Within PET-MAD-S 1.6 (machine-learned potential), CrAgNaO4 (space group I-4, no. 82) is found to have an elastic constant C44 of 5.71 GPa, a Poisson's ratio (Hill) of 0.427, a speed of sound (longitudinal, polycrystalline) of 3.617 km s⁻¹, a speed of sound (shear waves, polycrystal) of 1.293 km s⁻¹ and a Debye temperature ΘD from the average sound velocity of 169.5 K. kesterite-type ZnCu2SiS4 (on the lattice of Cu2ZnGeS4) was studied in PET-MAD-S 1.6 (machine-learned potential), where its elastic constant C44 equals 46.64 GPa, its Poisson's ratio (Hill) equals 0.289, its speed of sound (longitudinal, polycrystalline) equals 5.377 km s⁻¹, its speed of sound (shear waves, polycrystal) equals 2.931 km s⁻¹ and its Debye temperature ΘD from the average sound velocity equals 367.6 K. Ti2Co4GaAl (space group P4/mmm) was studied in MACE-MPA-0 (machine-learned potential), where its elastic constant C44 equals 98.77 GPa, its Poisson's ratio (Hill) equals 0.321, its speed of sound (longitudinal, polycrystalline) equals 6.117 km s⁻¹, its speed of sound (shear waves, polycrystal) equals 3.139 km s⁻¹ and its Debye temperature ΘD from the average sound velocity equals 452.3 K. Within PET-OMat-S (machine-learned potential), YPt2Ge2 (space group P4/nmm) (remark: doubtful: it relaxed to a cell whose proportions differ from the given one's by over 8%) is found to have an elastic constant C44 of 42.41 GPa, a Poisson's ratio (Hill) of 0.421, a speed of sound (longitudinal, polycrystalline) of 3.730 km s⁻¹, a speed of sound (shear waves, polycrystal) of 1.378 km s⁻¹ and a Debye temperature ΘD from the average sound velocity of 175.3 K. LaPo (space group Fm-3m) was studied in PBEsol, where its elastic constant C44 equals 5.48 GPa and its Poisson's ratio (Hill) equals 0.343. PtHgF6 (space group R-3) was studied in SevenNet-l3i5+D3(BJ) (machine-learned potential), where its elastic constant C44 equals 16.66 GPa, its Poisson's ratio (Hill) equals 0.371, its speed of sound (longitudinal, polycrystalline) equals 2.711 km s⁻¹, its speed of sound (shear waves, polycrystal) equals 1.227 km s⁻¹ and its Debye temperature ΘD from the average sound velocity equals 169.2 K. Within PET-OMat-S (machine-learned potential), AgCo2Hf2 (space group P4/mbm, no. 127) is found to have an elastic constant C44 of 59.22 GPa, a Poisson's ratio (Hill) of 0.343, a speed of sound (longitudinal, polycrystalline) of 4.193 km s⁻¹, a speed of sound (shear waves, polycrystal) of 2.050 km s⁻¹ and a Debye temperature ΘD from the average sound velocity of 271.2 K. Hg2PbSiAs4 (space group I-42m) was studied in PET-OMat-S (machine-learned potential), where its elastic constant C44 equals 29.84 GPa, its Poisson's ratio (Hill) equals 0.331, its speed of sound (longitudinal, polycrystalline) equals 3.317 km s⁻¹, its speed of sound (shear waves, polycrystal) equals 1.668 km s⁻¹ and its Debye temperature ΘD from the average sound velocity equals 183.0 K.